DFT results

Calculations on Nb₃AlO₆ (R3m) with r2SCAN (remark: the magnetic order is undecided) yield a largest atomic moment of 0.37 μB, a magnetisation of 0.04 T, a size of the spin polarisation at Fermi level of 85 % and a lead of parallel spins over the best other order of 0.0 meV per magnetic atom. Calculations on BiCrTb₃Nd₃Te (P6̄) with PBEsol (remark: 4f moments left out) yield a largest atomic moment of 2.30 μB, a magnetisation of 0.00 T, a size of the spin polarisation at Fermi level of 0.00 % and a lead of parallel spins over the best other order of -29 meV per magnetic atom. With r2SCAN+rVV10, we obtain for Cr₂CoCuTe₆ (P3m1) (remark: the magnetic order is undecided) a largest atomic moment of 3.20 μB, a magnetisation of 0.26 T, a size of the spin polarisation at Fermi level of 15 % and a lead of parallel spins over the best other order of 0.0 meV per magnetic atom. Calculations on Al₄NiCo₃Mn (Cmmm) with r2SCAN yield a largest atomic moment of 3.44 μB, a magnetisation of 0.00 T, a size of the spin polarisation at Fermi level of 0.00 % and a lead of parallel spins over the best other order of -54 meV per magnetic atom. Calculations on RhOSe (P21/c) with r2SCAN+rVV10 (remark: the magnetic order is undecided) yield a largest atomic moment of 0.32 μB, a magnetisation of 0.00 T, a size of the spin polarisation at Fermi level of 0.00 % and a lead of parallel spins over the best other order of -3 meV per magnetic atom. With r2SCAN+U, we obtain for CuFe2O4 (Pnma) a largest atomic moment of 3.98 μB, a magnetisation of 0.00 T and a lead of parallel spins over the best other order of -98.8 meV per magnetic atom. In the lab, CuFe2O4 (inverse spinel) shows a saturation magnetisation of 0.17 T. With r2SCAN, we obtain for InCu₃O₆ (Ia3̄) (remark: the magnetic order is undecided) a largest atomic moment of 0.04 μB, a magnetisation of 0.03 T, a size of the spin polarisation at Fermi level of 47 % and a lead of parallel spins over the best other order of 0.6 meV per magnetic atom. Calculations on MnY₂Te₄ (Fd3̄m) with r2SCAN+rVV10 yield a largest atomic moment of 4.40 μB, a magnetisation of 0.00 T and a lead of parallel spins over the best other order of -4 meV per magnetic atom. With r2SCAN+U, we obtain for YNiBO4 (P21/m) a largest atomic moment of 1.66 μB, a magnetisation of 0.00 T and a lead of parallel spins over the best other order of -3 meV per magnetic atom. With r2SCAN+rVV10, we obtain for TaRuBiO₇ (Imma) (remark: the magnetic order is undecided) a largest atomic moment of 0.17 μB, a magnetisation of 0.03 T, a size of the spin polarisation at Fermi level of 32 % and a lead of parallel spins over the best other order of 2 meV per magnetic atom. With r2SCAN+U, we obtain for TaMnBaO₅ (C2/m) a largest atomic moment of 3.34 μB, a magnetisation of 0.00 T and a lead of parallel spins over the best other order of -24 meV per magnetic atom. Calculations on Ga₂FeO₄ (Imma) with r2SCAN+U yield a largest atomic moment of 3.44 μB, a magnetisation of 0.00 T and a lead of parallel spins over the best other order of -22.4 meV per magnetic atom. Calculations on SnAuBO₄ (P1) with r2SCAN+rVV10 (remark: the magnetic order is undecided) yield a largest atomic moment of 0.17 μB, a magnetisation of 0.01 T, a size of the spin polarisation at Fermi level of 10 % and a lead of parallel spins over the best other order of 0.0 meV per magnetic atom. With r2SCAN, we obtain for Ga₃Cr₂Si (P4/mmm) a largest atomic moment of 3.06 μB, a magnetisation of 0.00 T, a size of the spin polarisation at Fermi level of 0.00 % and a lead of parallel spins over the best other order of -134 meV per magnetic atom. With r2SCAN+rVV10, we obtain for YC (Pna2₁) a largest atomic moment of 0.08 μB, a magnetisation of 0.00 T and a size of the spin polarisation at Fermi level of 0.00 %. With r2SCAN, we obtain for ScHf2N (P63/mmc) a largest atomic moment of 0.33 μB, a magnetisation of 0.00 T, a size of the spin polarisation at Fermi level of 0.00 % and a lead of parallel spins over the best other order of -7 meV per magnetic atom. Calculations on ZnCrRhO4 (Imma) with r2SCAN+U yield a largest atomic moment of 2.44 μB, a magnetisation of 0.00 T and a lead of parallel spins over the best other order of -10.2 meV per magnetic atom. Calculations on Y₂MnBBi (P1̄) with r2SCAN+rVV10 (remark: the magnetic order is undecided) yield a largest atomic moment of 3.23 μB, a magnetisation of 0.00 T, a size of the spin polarisation at Fermi level of 0.00 % and a lead of parallel spins over the best other order of -3 meV per magnetic atom. With r2SCAN, we obtain for CuSiO₃ (Pnma) a largest atomic moment of 0.68 μB, a magnetisation of 0.00 T and a lead of parallel spins over the best other order of -25 meV per magnetic atom. With r2SCAN+U+rVV10, we obtain for NbNiF₈ (C2/m) (remark: the magnetic order is undecided) a largest atomic moment of 1.01 μB, a magnetisation of 0.00 T and a lead of parallel spins over the best other order of 0.0 meV per magnetic atom. With r2SCAN, we obtain for Fe₅Si₃ (Cmmm) a largest atomic moment of 2.87 μB, a magnetisation of 0.00 T, a size of the spin polarisation at Fermi level of 0.00 % and a lead of parallel spins over the best other order of -6 meV per magnetic atom. As measured, Fe5Si3 (Mn5Si3 type, P63/mcm) has an ordered moment of 1.55 μB (for Fe, other of two inequivalent Fe sites). As measured, Fe5Si3 (P63/mcm) has a saturation magnetisation of 0.75 T. Calculations on Mn4GeSi3 (R3) with r2SCAN yield a largest atomic moment of 2.28 μB, a magnetisation of 0.98 T, a size of the spin polarisation at Fermi level of 51 % and a lead of parallel spins over the best other order of 54 meV per magnetic atom. With r2SCAN+U, we obtain for Sc₃NiO₆ (Pa3̄) a largest atomic moment of 1.72 μB, a magnetisation of 0.00 T and a lead of parallel spins over the best other order of -1 meV per magnetic atom. With r2SCAN, we obtain for MoRuAu₂O₆ (C2) a largest atomic moment of 1.05 μB, a magnetisation of 0.00 T and a lead of parallel spins over the best other order of -29 meV per magnetic atom.